Calculated properties

Task: estimate the DFT-r2SCAN result for GaIn2AgCs2Te6 (C2/c, No. 15).
Answer: formation energy per atom -0.75 eV per atom